{"compound": "monoclinic Pb2SiS4", "space_group": "#14", "method": "r2SCAN shifted to the HSE06 gap+SOC", "computed absorption onset relative to the band gap [eV]": 0.10, "direct absorption edge (α = 10 μm⁻¹) [eV]": 2.92, "direct absorption coefficient at 589 nm [per μm]": 0.00, "photovoltaic efficiency limit of a 0.5 μm film from direct optical transitions [%]": 10.3}
{"compound": "tetragonal Fr2VCl6", "space_group": "#139", "method": "r2SCAN+U+rVV10 shifted to the HSE06 gap", "computed absorption onset relative to the band gap [eV]": 0.25, "direct absorption edge (α = 10 μm⁻¹) [eV]": 3.26, "direct absorption coefficient at 589 nm [per μm]": 0.00, "photovoltaic efficiency limit of a 0.5 μm film from direct optical transitions [%]": 6.2}
{"compound": "triclinic AuAlTe2", "space_group": "#1", "method": "r2SCAN+rVV10 shifted to the HSE06 gap", "computed absorption onset relative to the band gap [eV]": 0.35, "direct absorption edge (α = 10 μm⁻¹) [eV]": 2.45, "direct absorption coefficient at 589 nm [per μm]": 2.6, "photovoltaic efficiency limit of a 0.5 μm film from direct optical transitions [%]": 19.6}
{"compound": "rhombohedral YZnAsO", "space_group": "#166", "method": "r2SCAN shifted to the HSE06 gap", "computed absorption onset relative to the band gap [eV]": 1.11, "direct absorption edge (α = 10 μm⁻¹) [eV]": 3.08, "direct absorption coefficient at 589 nm [per μm]": 0.20, "photovoltaic efficiency limit of a 0.5 μm film from direct optical transitions [%]": 8.6}